Calculated properties

Within r2SCAN+rVV10, orthorhombic BaCaZnAs2 in Cmc21, #36 (remark: without LO-TO splitting) is found to have a highest-frequency Γ mode without LO–TO splitting of 255 cm⁻¹.
Within r2SCAN+U, triclinic La2FeGeO6 in P-1, #2 (at T = 300 K) is found to have a lattice thermal conductivity κ_L of 2.5 W/m-K, a κ_L (isotopically pure) of 2.5 W/m-K, a lattice thermal conductivity at a grain size of 100 nm of 2.2 W/m-K, a phonon thermal diffusivity of 0.90 mm²/s, a C_V of 2.76 MJ/(m³ K) and an anharmonic phonon linewidth as a percentage of phonon frequency (weighted by heat capacity) of 3.9.